Relaxed structures from a DFT study of interstitial O near the interface of amorphous Al2O3 on monolayer MoS2

They can include metastable forms and reference structures, such as a clean host or a free molecule. Learned potentials proposed many of the starting structures, and made any amorphous part.

A periodic cell (Al60H8Mo16O95S32, charge -1, net moment 1 μB), relaxed in r2SCAN+rVV10:
211
Lattice="12.6898 0 0 0 10.9897 0 0 0 19.6064" pbc="T T T"
S 3.584 1.655 1.541
S 6.75 1.654 1.543
S 9.917 1.655 1.548
S 5.163 4.396 1.542
S 8.331 4.402 1.543
S 11.512 4.402 1.539
S 0.405 7.149 1.526
S 3.584 7.138 1.532
S 6.747 7.145 1.544
S 9.908 7.156 1.539
S 5.17 9.891 1.538
S 8.332 9.893 1.546
S 0.382 1.671 1.606
S 1.983 4.399 1.563
S 2.007 9.888 1.552
S 11.479 9.895 1.555
Mo 1.998 0.744 3.099
Mo 5.166 0.733 3.098
Mo 8.329 0.735 3.102
Mo 11.496 0.732 3.116
Mo 0.399 3.507 3.133
Mo 3.579 3.484 3.106
Mo 6.749 3.484 3.105
Mo 9.922 3.496 3.1
Mo 1.993 6.238 3.095
Mo 5.162 6.226 3.099
Mo 8.332 6.231 3.102
Mo 11.505 6.24 3.083
Mo 0.39 8.976 3.088
Mo 3.594 8.964 3.094
Mo 6.749 8.976 3.103
Mo 9.913 8.979 3.112
S 0.399 7.148 4.649
S 1.991 9.877 4.617
S 3.585 1.646 4.653
S 0.405 1.656 4.672
S 6.746 1.65 4.665
S 9.912 1.664 4.654
S 1.999 4.421 4.671
S 5.164 4.397 4.666
S 8.336 4.402 4.667
S 11.497 4.435 4.654
S 3.579 7.141 4.661
S 6.743 7.143 4.662
S 9.921 7.145 4.656
S 5.163 9.891 4.661
S 8.329 9.895 4.671
S 11.507 9.888 4.665
H 2.352 10.639 6.59
H 9.193 1.789 7.081
O 11.216 3.479 7.345
H 7.83 8.135 7.336
H 3.273 2.336 7.375
O 2.295 2.638 7.391
O 2.357 10.786 7.549
O 10.535 9.223 7.635
O 4.83 2.025 7.747
O 11.323 6.521 7.691
O 8.319 7.402 7.725
O 12.431 0.588 7.79
O 0.653 8.681 7.839
O 9.593 1.47 7.893
O 6.696 4.558 7.902
O 1.275 5.543 7.926
O 3.979 4.808 8.046
O 5.393 9.951 8.098
Al 1.395 1.284 8.218
Al 11.389 2.017 8.231
Al 10.793 4.886 8.202
Al 0.322 6.923 8.244
Al 10.037 7.701 8.213
O 3.266 7.841 8.173
Al 12.003 9.862 8.207
Al 2.265 4.217 8.346
Al 5.317 3.594 8.376
Al 2.287 9.195 8.429
O 9.053 5.12 8.487
Al 5.47 0.606 8.589
Al 7.421 5.99 8.611
O 5.838 7.033 8.616
Al 4.144 6.466 8.679
O 7.004 1.233 9.187
O 0.37 2.639 9.201
Al 5.721 8.699 9.244
Al 8.755 1.488 9.493
O 2.353 1.114 9.673
O 11.437 4.822 9.875
O 10.031 7.289 9.927
O 10.776 1.941 9.966
O 0.105 7.278 9.982
O 12.022 9.897 9.989
O 2.598 3.801 10.051
O 9.415 0.007 10.229
O 5.289 3.42 10.176
O 2.109 9.62 10.166
O 4.932 0.49 10.39
O 3.749 6.182 10.441
O 7.597 6.225 10.411
O 6.991 9.268 10.353
Al 1.613 2.426 10.593
O 8.111 2.644 10.716
Al 11.757 3.269 10.683
O 4.663 8.646 10.722
Al 3.19 0.114 10.843
Al 11.2 0.257 10.846
Al 6.297 1.966 10.83
Al 11.441 6.393 10.778
Al 0.548 8.807 10.88
Al 3.987 4.477 11.032
Al 8.283 10.106 11.164
O 0.092 0.934 11.403
Al 8.873 7.194 11.384
Al 3.458 7.609 11.501
Al 5.671 9.955 11.636
O 0.505 3.27 11.797
Al 6.8 5.669 11.837
O 7.09 0.219 11.993
O 1.772 7.893 12.037
O 9.207 8.85 11.964
O 2.609 1.688 12.115
O 10.591 3.536 12.101
O 10.188 6.237 12.129
Al 8.861 3.197 12.157
O 12.534 5.71 12.247
O 5.282 4.985 12.303
O 12.084 8.442 12.335
O 3.907 10.344 12.344
O 5.886 2.303 12.598
O 2.87 4.389 12.572
O 10.641 10.845 12.552
O 7.684 4.368 12.745
O 7.694 6.848 12.837
Al 0.76 1.559 12.883
Al 1.011 4.452 13.066
Al 10.95 4.975 13.123
Al 0.499 7.169 13.105
O 6.201 9.08 13.147
Al 10.616 9.138 13.123
O 4.025 7.182 13.219
O 8.824 1.854 13.273
Al 7.078 1.261 13.605
Al 3.206 2.726 13.564
Al 10.324 1.087 13.731
Al 6.068 3.823 13.683
O 1.413 0.052 13.77
Al 3.153 10.855 13.792
Al 3.432 5.624 13.918
O 12.014 1.571 14.094
O 1.48 2.883 14.114
Al 8.082 5.732 14.149
O 1.595 5.904 14.082
Al 4.907 8.433 14.102
O 12.195 4.377 14.324
O 9.632 4.819 14.337
O 4.322 3.894 14.449
O 9.483 8.617 14.534
O 3.755 1.308 14.609
O 12.126 7.154 14.65
Al 7.48 9.148 14.725
O 6.837 2.62 14.828
O 6.521 5.254 14.848
O 6.969 10.916 14.796
O 3.652 9.524 14.872
O 11.711 9.749 14.869
Al 0.253 10.97 15.073
O 9.801 0.435 15.238
Al 12.607 2.85 15.379
O 6.016 8.252 15.454
Al 0.046 5.657 15.67
O 3.67 5.908 15.741
O 8.446 6.554 15.778
Al 10.092 7.156 15.797
Al 12.548 8.38 15.965
Al 9.902 4.365 16.06
Al 10.023 9.807 16.053
O 10.802 2.837 16.242
Al 4.428 4.364 16.209
O 1.141 9.642 16.171
O 0.507 1.305 16.254
Al 4.09 1.452 16.359
O 11.002 5.7 16.412
O 8.239 9.623 16.435
O 0.681 4.132 16.486
Al 2.88 9.55 16.45
Al 7.068 0.024 16.636
Al 7.009 2.755 16.592
Al 7.074 5.507 16.625
O 0.979 7.009 16.605
Al 9.855 1.41 16.698
O 3.361 3.024 16.769
O 8.327 4.127 16.803
O 10.922 8.369 16.78
O 5.732 1.314 16.877
O 8.159 1.443 17.143
O 5.888 4.087 17.067
Al 2.666 6.632 17.051
Al 5.562 8.092 17.147
O 3.02 0.214 17.164
O 3.639 8.17 17.271
O 10.57 0.008 17.509
Al 1.999 3.833 17.596
Al 1.38 0.798 17.669
O 6.29 6.667 17.676
O 5.942 9.795 17.669
O 2.686 5.301 18.145
H 11.351 10.862 18.078
H 5.39 10.245 18.318
O 1.562 2.373 18.551
O 0.366 10.839 18.686
H 0.605 10.002 19.084
H 1.054 2.377 19.384

A periodic cell (Al60H8Mo16O95S32, charge -2), relaxed in r2SCAN+rVV10:
211
Lattice="12.6898 0 0 0 10.9897 0 0 0 19.6064" pbc="T T T"
S 3.699 1.573 1.6
S 6.872 1.568 1.616
S 10.029 1.572 1.619
S 2.1 4.318 1.623
S 5.282 4.311 1.609
S 8.451 4.314 1.619
S 11.622 4.318 1.609
S 0.514 7.064 1.588
S 3.702 7.056 1.591
S 6.868 7.062 1.614
S 10.02 7.072 1.613
S 2.116 9.806 1.601
S 5.292 9.808 1.603
S 8.448 9.813 1.623
S 11.588 9.81 1.62
S 0.497 1.593 1.664
Mo 0.505 8.893 3.146
Mo 3.708 8.883 3.15
Mo 2.112 0.659 3.154
Mo 5.281 0.65 3.163
Mo 8.45 0.653 3.183
Mo 11.609 0.651 3.176
Mo 0.516 3.426 3.195
Mo 3.692 3.401 3.169
Mo 6.865 3.396 3.175
Mo 10.042 3.405 3.178
Mo 5.278 6.144 3.162
Mo 8.447 6.146 3.175
Mo 2.108 6.158 3.152
Mo 11.618 6.157 3.153
Mo 6.867 8.893 3.176
Mo 10.027 8.896 3.186
S 0.52 1.571 4.729
S 3.693 1.561 4.713
S 6.859 1.564 4.74
S 10.04 1.574 4.739
S 2.114 4.344 4.731
S 5.274 4.314 4.728
S 8.452 4.312 4.739
S 11.62 4.35 4.724
S 0.517 7.069 4.711
S 3.693 7.062 4.72
S 6.856 7.056 4.733
S 10.032 7.062 4.732
S 2.106 9.791 4.672
S 5.274 9.808 4.725
S 11.626 9.806 4.731
S 8.446 9.812 4.751
H 2.181 10.705 6.616
H 3.154 2.336 7.332
O 2.196 2.641 7.378
O 11.211 3.495 7.37
O 11.432 6.522 7.646
O 10.5 9.087 7.592
O 2.22 10.857 7.571
H 7.467 3.977 7.702
O 12.27 0.641 7.812
O 9.275 1.572 7.774
O 4.755 2.025 7.754
O 8.106 7.786 7.844
H 7.763 8.682 7.773
O 6.693 4.505 7.95
O 0.623 8.717 7.853
Al 10.944 1.925 8.016
O 9.094 5.65 8.015
O 3.903 4.767 8.067
Al 10.713 4.952 8.116
O 1.419 5.656 8.065
Al 9.919 7.523 8.135
O 5.265 9.944 8.076
O 3.279 7.943 8.227
Al 11.897 9.841 8.195
Al 1.229 1.362 8.269
Al 0.33 6.96 8.277
Al 5.178 3.579 8.422
Al 2.228 9.26 8.441
Al 2.098 4.134 8.473
Al 7.412 6.179 8.526
Al 5.331 0.585 8.602
O 5.707 6.953 8.623
Al 3.957 6.432 8.68
O 6.849 1.192 9.219
O 0.543 2.884 9.245
Al 5.545 8.655 9.206
Al 8.595 1.451 9.343
O 2.261 1.11 9.693
O 11.321 4.865 9.823
O 10.878 1.94 9.861
O 10.042 7.366 9.921
O 0.092 7.303 10.011
O 11.96 9.921 9.977
O 2.692 3.778 10.128
O 9.345 0.072 10.199
O 5.302 3.453 10.196
O 2.047 9.626 10.193
O 7.618 6.197 10.327
O 6.865 9.29 10.282
O 4.808 0.464 10.394
Al 11.807 3.304 10.531
O 3.645 6.204 10.469
O 8.074 2.654 10.615
Al 1.659 2.458 10.657
Al 11.385 6.425 10.732
O 4.577 8.642 10.74
Al 11.171 0.33 10.785
Al 6.261 1.959 10.834
Al 3.09 0.091 10.857
Al 0.471 8.846 10.886
Al 3.996 4.527 11.078
Al 8.18 10.136 11.059
Al 8.86 7.213 11.308
O 0.089 0.928 11.408
Al 3.366 7.63 11.525
Al 5.59 9.968 11.594
O 0.481 3.285 11.808
Al 6.811 5.653 11.756
O 7.007 0.257 11.933
O 9.091 8.892 11.892
Al 8.855 3.182 12.048
O 10.582 3.528 12.018
O 10.152 6.26 12.116
O 1.695 7.941 12.086
O 2.592 1.711 12.157
O 12.497 5.729 12.237
O 5.287 5.029 12.289
O 11.999 8.47 12.333
O 3.833 10.335 12.364
O 10.614 10.876 12.509
O 5.846 2.334 12.592
O 2.838 4.445 12.617
O 7.686 4.361 12.676
O 7.668 6.852 12.754
Al 0.713 1.587 12.888
Al 10.492 9.167 12.998
Al 0.965 4.477 13.068
Al 10.916 4.952 13.06
Al 0.405 7.203 13.105
O 6.162 9.11 13.112
O 8.792 1.86 13.198
O 3.958 7.211 13.244
Al 7.052 1.293 13.57
Al 3.175 2.767 13.59
Al 10.295 1.111 13.693
Al 6.062 3.86 13.659
O 1.379 0.09 13.799
Al 3.116 10.9 13.807
Al 3.354 5.673 13.956
O 11.98 1.597 14.102
O 1.449 2.915 14.132
Al 8.089 5.753 14.072
O 1.514 5.937 14.121
Al 4.866 8.482 14.077
O 12.155 4.394 14.308
O 9.615 4.809 14.296
O 4.315 3.931 14.452
O 9.458 8.688 14.466
O 3.725 1.348 14.63
O 12.048 7.201 14.666
Al 7.454 9.184 14.684
O 6.839 2.654 14.802
O 6.536 5.284 14.8
O 6.933 10.951 14.76
O 3.633 9.574 14.891
O 11.693 9.814 14.957
Al 0.23 0.032 15.105
O 9.758 0.482 15.208
Al 12.58 2.887 15.379
O 5.988 8.287 15.42
Al 0.033 5.692 15.646
O 8.464 6.595 15.692
Al 10.127 7.174 15.72
O 3.619 5.925 15.768
Al 9.892 4.392 16.023
Al 12.514 8.438 15.99
Al 10.009 9.838 16.007
O 10.787 2.866 16.24
Al 4.415 4.391 16.2
O 1.13 9.687 16.222
O 0.493 1.355 16.277
Al 4.067 1.493 16.374
O 10.991 5.713 16.392
O 8.214 9.66 16.391
O 0.664 4.171 16.478
Al 2.869 9.591 16.47
Al 7.051 0.064 16.598
Al 7.002 2.798 16.563
Al 7.087 5.554 16.564
O 0.947 7.056 16.601
Al 9.833 1.442 16.672
O 3.346 3.072 16.79
O 8.32 4.169 16.775
O 10.866 8.385 16.773
O 5.718 1.359 16.86
O 5.887 4.136 17.035
O 8.139 1.481 17.122
Al 2.624 6.671 17.075
Al 5.553 8.126 17.116
O 3.01 0.256 17.19
O 3.626 8.196 17.277
O 10.54 0.043 17.488
Al 1.968 3.875 17.605
O 6.309 6.709 17.627
O 5.923 9.832 17.637
Al 1.36 0.828 17.688
H 11.306 10.898 18.072
O 2.616 5.351 18.183
H 5.38 10.28 18.294
O 1.54 2.411 18.564
O 0.364 10.878 18.733
H 0.582 10.009 19.071
H 1.093 2.406 19.429

A periodic cell (Al60H8Mo16O95S32, charge +1, net moment 1 μB), relaxed in r2SCAN+rVV10:
211
Lattice="12.6898 0 0 0 10.9897 0 0 0 19.6064" pbc="T T T"
S 3.604 1.589 1.524
S 6.775 1.588 1.526
S 9.941 1.585 1.536
S 5.185 4.333 1.525
S 8.357 4.334 1.528
S 11.536 4.331 1.526
S 0.43 7.079 1.506
S 3.611 7.074 1.517
S 6.774 7.08 1.53
S 9.935 7.089 1.523
S 2.03 9.822 1.531
S 5.193 9.827 1.526
S 8.357 9.831 1.53
S 11.503 9.829 1.537
S 0.402 1.598 1.601
S 2.007 4.332 1.553
Mo 2.02 0.672 3.083
Mo 5.188 0.672 3.081
Mo 8.353 0.671 3.089
Mo 11.517 0.661 3.104
Mo 0.423 3.438 3.122
Mo 3.602 3.419 3.09
Mo 6.77 3.419 3.084
Mo 9.946 3.424 3.087
Mo 2.019 6.172 3.075
Mo 5.188 6.161 3.083
Mo 8.358 6.164 3.083
Mo 11.53 6.172 3.067
Mo 0.414 8.907 3.063
Mo 3.615 8.9 3.078
Mo 6.776 8.914 3.085
Mo 9.938 8.914 3.094
S 3.606 1.579 4.629
S 6.768 1.589 4.644
S 9.938 1.592 4.644
S 5.188 4.332 4.643
S 8.357 4.335 4.644
S 2.024 4.357 4.649
S 11.519 4.365 4.627
S 0.428 7.085 4.624
S 3.605 7.076 4.64
S 6.774 7.082 4.642
S 9.948 7.079 4.635
S 2.007 9.803 4.592
S 5.189 9.83 4.64
S 11.533 9.815 4.646
S 0.428 1.584 4.654
S 8.355 9.83 4.652
H 1.984 10.601 6.577
H 8.168 7.492 6.896
H 3.192 2.33 7.214
H 9.174 2.465 7.316
O 2.24 2.642 7.295
O 11.366 3.573 7.341
O 2.33 10.896 7.433
O 11.625 6.65 7.693
O 8.464 7.129 7.741
O 10.561 9.226 7.65
O 12.381 0.676 7.831
O 4.702 1.967 7.761
O 6.419 4.625 7.808
O 9.5 1.774 7.907
O 0.772 8.927 7.853
O 3.813 4.771 8.101
Al 11.967 4.967 8.12
O 1.046 5.376 8.054
Al 1.388 1.304 8.192
Al 11.339 2.099 8.232
O 7.808 4.382 8.244
Al 10.224 7.643 8.207
Al 12.025 9.917 8.221
Al 0.78 7.179 8.301
O 2.74 7.575 8.302
Al 5.078 3.519 8.433
O 4.58 9.854 8.448
Al 2.097 4.027 8.487
Al 2.559 9.378 8.472
Al 7.225 6.108 8.637
O 5.638 7.091 8.608
Al 5.186 0.568 8.707
Al 3.95 6.404 8.771
O 6.837 1.102 9.128
O 0.555 2.804 9.124
Al 8.547 1.459 9.394
Al 5.564 8.693 9.401
O 2.374 1.111 9.651
O 11.556 4.898 9.862
O 10.089 7.282 9.909
O 10.972 1.983 9.998
O 0.246 7.35 10.004
O 12.04 9.935 10.006
O 9.389 0.106 10.159
O 5.278 3.415 10.185
O 2.633 3.743 10.158
O 2.196 9.656 10.236
O 6.918 9.37 10.251
O 7.58 6.262 10.36
O 4.868 0.552 10.508
O 3.683 6.171 10.526
Al 1.583 2.366 10.646
O 8.023 2.594 10.669
Al 11.266 0.327 10.829
Al 11.724 3.394 10.755
Al 11.524 6.482 10.772
Al 6.221 1.921 10.885
O 4.689 8.556 10.922
Al 0.6 8.884 10.913
Al 3.132 0.163 10.961
Al 3.975 4.47 11.128
Al 8.259 10.159 11.086
O 0.246 0.909 11.39
Al 8.927 7.217 11.354
Al 3.431 7.569 11.653
O 0.475 3.268 11.827
Al 6.825 5.675 11.831
Al 5.643 9.965 11.766
O 9.181 8.902 11.879
O 7.058 0.22 11.995
Al 8.816 3.172 12.101
O 10.522 3.616 12.075
O 10.238 6.301 12.122
O 1.773 7.96 12.148
O 2.625 1.695 12.15
O 5.31 4.99 12.291
O 12.564 5.735 12.256
O 12.061 8.45 12.313
O 3.916 10.363 12.433
O 10.671 10.886 12.506
O 5.869 2.316 12.639
O 2.864 4.413 12.647
O 7.696 4.37 12.718
O 7.736 6.856 12.785
Al 0.777 1.555 12.932
Al 0.996 4.459 13.099
Al 10.935 5.023 13.133
Al 0.471 7.201 13.141
Al 10.583 9.168 13.066
O 8.82 1.845 13.231
O 6.212 9.06 13.217
O 4.018 7.15 13.338
Al 7.08 1.284 13.644
Al 3.213 2.735 13.624
Al 10.323 1.095 13.723
Al 6.082 3.856 13.709
O 1.427 0.06 13.824
Al 3.165 10.85 13.89
Al 3.377 5.623 14.041
O 12.01 1.586 14.088
O 1.478 2.888 14.138
Al 8.095 5.79 14.152
O 1.554 5.908 14.154
Al 4.915 8.418 14.191
O 12.177 4.385 14.319
O 9.634 4.883 14.35
O 4.332 3.922 14.496
O 9.47 8.683 14.496
O 3.754 1.326 14.673
O 12.097 7.179 14.67
O 6.871 2.658 14.844
O 6.541 5.296 14.84
Al 7.492 9.173 14.779
O 6.956 10.94 14.823
O 11.721 9.774 14.887
O 3.654 9.514 14.953
Al 0.254 10.987 15.115
O 9.793 0.464 15.231
Al 12.592 2.869 15.395
O 6.031 8.271 15.527
Al 0.062 5.679 15.678
O 3.635 5.896 15.844
O 8.448 6.625 15.769
Al 10.118 7.169 15.794
Al 12.543 8.407 15.989
Al 10.031 9.834 16.043
Al 9.915 4.393 16.066
O 10.805 2.86 16.234
O 0.498 1.331 16.273
Al 4.434 4.366 16.264
O 1.129 9.678 16.257
Al 4.09 1.472 16.427
O 11.016 5.718 16.429
O 0.682 4.151 16.488
Al 2.877 9.558 16.531
O 8.252 9.661 16.456
Al 7.03 2.793 16.612
Al 7.093 5.553 16.635
O 0.973 7.044 16.627
Al 7.075 0.058 16.668
Al 9.859 1.438 16.694
O 3.362 3.049 16.837
O 8.342 4.175 16.809
O 10.911 8.396 16.786
O 5.744 1.354 16.909
O 5.913 4.126 17.084
Al 2.639 6.649 17.143
O 3.019 0.233 17.218
O 8.171 1.479 17.16
Al 5.572 8.118 17.219
O 3.638 8.178 17.354
O 10.59 0.042 17.495
Al 1.972 3.853 17.632
Al 1.361 0.804 17.691
O 6.317 6.69 17.724
O 5.953 9.83 17.715
H 11.342 10.916 18.1
O 2.6 5.325 18.246
H 5.4 10.291 18.355
O 1.522 2.384 18.569
H 0.476 9.9 18.823
O 0.392 10.854 18.773
H 0.996 2.397 19.388

A periodic cell (Al60H8Mo16O95S32), relaxed in r2SCAN+rVV10:
211
Lattice="12.6898 0 0 0 10.9897 0 0 0 19.6064" pbc="T T T"
S 3.479 1.639 1.508
S 6.642 1.633 1.493
S 9.817 1.637 1.505
S 1.875 4.387 1.531
S 5.05 4.386 1.496
S 8.227 4.389 1.49
S 11.409 4.388 1.496
S 0.306 7.137 1.485
S 3.481 7.13 1.5
S 6.644 7.133 1.505
S 9.807 7.143 1.494
S 1.911 9.874 1.525
S 5.064 9.874 1.508
S 8.228 9.875 1.502
S 11.381 9.883 1.513
S 0.279 1.657 1.573
Mo 6.64 3.467 3.048
Mo 11.402 6.228 3.039
Mo 1.894 0.73 3.068
Mo 5.063 0.721 3.061
Mo 8.225 0.719 3.054
Mo 11.393 0.716 3.079
Mo 0.291 3.492 3.098
Mo 3.473 3.471 3.069
Mo 9.816 3.481 3.052
Mo 1.89 6.226 3.058
Mo 5.062 6.212 3.062
Mo 8.23 6.218 3.057
Mo 0.288 8.962 3.05
Mo 3.49 8.951 3.069
Mo 6.65 8.961 3.067
Mo 9.812 8.965 3.068
S 0.298 1.643 4.639
S 3.483 1.635 4.616
S 6.646 1.64 4.616
S 9.805 1.649 4.61
S 1.892 4.406 4.634
S 5.064 4.38 4.621
S 8.221 4.38 4.602
S 11.383 4.425 4.607
S 0.296 7.137 4.608
S 3.478 7.123 4.627
S 6.648 7.126 4.624
S 9.821 7.131 4.614
S 1.879 9.863 4.586
S 5.066 9.881 4.627
S 8.23 9.882 4.627
S 11.403 9.872 4.627
H 1.962 10.641 6.593
H 9.102 1.674 6.999
H 3.241 2.347 7.307
O 11.478 3.512 7.314
O 2.276 2.655 7.368
H 8.435 4.768 7.391
O 9.236 5.356 7.429
O 2.312 10.922 7.453
O 11.728 6.623 7.706
O 8.609 6.688 7.701
O 10.556 9.155 7.688
O 12.381 0.647 7.843
O 4.769 2.071 7.785
O 9.501 1.651 7.875
O 0.78 8.922 7.88
O 6.713 4.591 8.022
O 3.91 4.82 8.118
Al 12.033 4.917 8.113
O 1.118 5.362 8.077
Al 1.372 1.327 8.239
Al 11.293 2.045 8.169
Al 10.283 7.544 8.196
Al 12.014 9.884 8.24
Al 0.807 7.166 8.315
O 2.763 7.606 8.329
Al 5.297 3.632 8.413
Al 2.246 4.08 8.478
Al 2.542 9.407 8.483
O 4.584 9.929 8.453
O 5.643 7.178 8.604
Al 5.206 0.644 8.706
Al 7.113 6.126 8.673
Al 3.981 6.447 8.784
O 6.882 1.101 9.134
O 0.529 2.767 9.231
Al 8.605 1.427 9.42
Al 5.555 8.773 9.399
O 2.402 1.124 9.673
O 10.881 1.959 9.927
O 11.615 4.852 9.855
O 10.146 7.251 9.914
O 0.286 7.334 10.027
O 12.049 9.921 10.026
O 9.403 0.055 10.194
O 5.314 3.433 10.207
O 2.677 3.78 10.164
O 6.939 9.365 10.259
O 2.201 9.677 10.256
O 7.609 6.241 10.359
O 4.905 0.583 10.518
O 3.744 6.188 10.543
Al 1.658 2.408 10.661
O 8.065 2.599 10.654
Al 11.822 3.292 10.677
Al 11.242 0.308 10.827
Al 11.573 6.421 10.763
Al 6.25 1.954 10.878
O 4.693 8.595 10.921
Al 0.614 8.875 10.927
Al 3.173 0.172 10.966
Al 4.035 4.476 11.13
Al 8.277 10.119 11.119
Al 8.983 7.175 11.345
O 0.171 0.956 11.399
Al 3.463 7.581 11.664
O 0.537 3.274 11.847
Al 6.87 5.653 11.838
Al 5.673 9.974 11.785
O 9.216 8.858 11.882
O 7.1 0.196 12.022
O 10.603 3.551 12.042
Al 8.882 3.156 12.083
O 10.279 6.24 12.112
O 2.648 1.692 12.152
O 1.806 7.962 12.163
O 5.351 4.993 12.322
O 12.612 5.729 12.268
O 12.097 8.451 12.343
O 3.957 10.383 12.444
O 10.674 10.865 12.523
O 5.913 2.308 12.644
O 7.747 4.345 12.706
O 2.915 4.406 12.656
O 7.792 6.829 12.784
Al 0.785 1.57 12.923
Al 1.044 4.459 13.11
Al 10.99 4.959 13.11
Al 10.606 9.152 13.07
O 8.858 1.837 13.225
Al 0.504 7.197 13.154
O 6.25 9.041 13.215
O 4.055 7.153 13.343
Al 7.125 1.271 13.645
Al 3.246 2.728 13.637
Al 10.356 1.086 13.732
Al 6.125 3.84 13.719
O 1.45 0.057 13.798
Al 3.187 10.844 13.897
Al 3.43 5.616 14.04
O 12.041 1.579 14.103
Al 8.159 5.753 14.14
O 1.517 2.881 14.152
O 1.601 5.904 14.165
Al 4.958 8.412 14.2
O 12.226 4.373 14.327
O 9.685 4.823 14.334
O 4.374 3.906 14.513
O 9.505 8.673 14.501
O 3.778 1.315 14.684
O 12.137 7.176 14.688
O 6.915 2.639 14.849
O 6.6 5.277 14.833
Al 7.539 9.162 14.786
O 6.994 10.926 14.829
O 11.748 9.776 14.918
O 3.703 9.515 14.956
Al 0.298 10.975 15.111
O 9.816 0.461 15.238
Al 12.636 2.857 15.405
O 6.076 8.262 15.531
Al 0.104 5.669 15.686
O 3.69 5.896 15.838
O 8.513 6.591 15.753
Al 10.174 7.157 15.792
Al 12.586 8.402 16.011
Al 9.958 4.373 16.063
Al 10.075 9.828 16.054
O 1.192 9.654 16.21
O 0.549 1.316 16.272
O 10.85 2.844 16.253
Al 4.46 4.356 16.285
Al 4.125 1.457 16.436
O 11.057 5.699 16.426
O 0.723 4.141 16.5
Al 2.924 9.547 16.535
O 8.292 9.646 16.461
Al 7.068 2.776 16.616
Al 7.141 5.533 16.624
O 1.014 7.029 16.644
Al 7.113 0.043 16.674
Al 9.896 1.423 16.709
O 3.396 3.03 16.848
O 8.384 4.153 16.806
O 10.947 8.38 16.796
O 5.78 1.338 16.909
O 5.952 4.112 17.078
Al 2.687 6.641 17.14
O 3.053 0.219 17.232
O 8.206 1.463 17.172
Al 5.621 8.101 17.224
O 3.686 8.166 17.351
O 10.617 0.022 17.502
Al 2.01 3.841 17.647
Al 1.398 0.801 17.7
O 6.37 6.671 17.709
O 5.994 9.812 17.722
H 11.393 10.873 18.08
O 2.68 5.306 18.226
H 5.479 10.249 18.409
O 1.55 2.377 18.581
O 0.359 10.838 18.688
H 0.585 9.994 19.082
H 1.001 2.386 19.387
